[r2SCAN] LiNb₃Cl₈ in Cmce, #64: magnetic moment = 0.00 Bohr magnetons per atom
[r2SCAN] CaGeO₃ wollastonite: magnetic moment = 0.00 Bohr magnetons per atom
[r2SCAN+rVV10] Rb₂GeTeO₆ in R3, #146: magnetic moment = 0.00 Bohr magnetons per atom
[r2SCAN+rVV10] BiIn3Te2 in I4/mmm: magnetic moment = 0.00 Bohr magnetons per atom
[r2SCAN+rVV10] SrIn₂Te₂Se₂ in Cccm, #66: magnetic moment = 0.00 Bohr magnetons per atom
[r2SCAN+rVV10] La₄Au₂O in Cmce, #64: magnetic moment = 0.00 Bohr magnetons per atom
[HSE06] MnSiO₃ in C2/c, #15: magnetic moment = 0.00 Bohr magnetons per atom
[r2SCAN+rVV10] AuHg₄I₂ in I4/mmm, #139: magnetic moment = 0.00 Bohr magnetons per atom
[r2SCAN] VMoAs₂ in Pmc2₁, #26: magnetic moment = 0.00 Bohr magnetons per atom
[r2SCAN+rVV10] NaGaBr₄ in Pnma, #62: magnetic moment = 0.00 Bohr magnetons per atom
[r2SCAN] Ti₃Te₂ in I4/mmm, #139: magnetic moment = 0.00 Bohr magnetons per atom
[r2SCAN+rVV10] Ba2ZnSe3 in Pnma: magnetic moment = 0.00 Bohr magnetons per atom
[r2SCAN] Ir₂ZnSi in Fm3̄m, #225: magnetic moment = 0.00 Bohr magnetons per atom
[r2SCAN+rVV10] Sm₁₆Zn₇GaSb₃₂ in I4̄2m, #121 (remark: 4f moments left out): magnetic moment = 0.00 Bohr magnetons per atom
[r2SCAN] benitoite-type BaSnSi₃O₉: magnetic moment = 0.00 Bohr magnetons per atom
[r2SCAN] ε-Co₃N: magnetic moment = 0.00 Bohr magnetons per atom
[r2SCAN] Mo₂GaC MAX phase in P6₃/mmc, #194: magnetic moment = 0.00 Bohr magnetons per atom
[r2SCAN+rVV10] Rb₄SBr₂ in I4₁/amd, #141: magnetic moment = 0.00 Bohr magnetons per atom
[r2SCAN] SrAu₂In₂ in P4/nmm, #129: magnetic moment = 0.00 Bohr magnetons per atom
[r2SCAN+rVV10] Sr₂Pr₂NiCrO₈ in Amm2, #38 (remark: 4f moments left out; the magnetic order is undecided): magnetic moment = 0.29 Bohr magnetons per atom
[HSE06] TaMo₂O₆ in P4₂/mnm, #136: magnetic moment = 0.00 Bohr magnetons per atom
[HSE06] Sr3Sn2O7 in Cmcm: magnetic moment = 0.00 Bohr magnetons per atom
[r2SCAN] SrRhBi₂ in Immm, #71: magnetic moment = 0.00 Bohr magnetons per atom
[revTPSS] ZrMnB4 in Pbam: magnetic moment = 0.00 Bohr magnetons per atom